Ti₂MoRu (Fm3̄m) / vdW-DF-C09 / lowest optical phonon at the zone centre (negative if imaginary): 188.2 cm⁻¹
SrBeSbH (P3m1), uniaxial strain ∥ [0001]: +3% / r2SCAN (remark: without LO-TO splitting) / highest zone-center phonon: 1469 cm-1